Computed values

A free-standing 1.94 nm thick (001) film of zirconium trialuminide (Al3Zr) (space group I4/mmm, tetragonal) (D023 structure, 13 atomic layers, both faces Al-terminated and cut 2.14 Å above the next Al/Zr layer) was studied in RPBE on rescaled r2SCAN geometries (remark: this method missed its lab check on elements' work functions), where its work function equals 4.12 eV.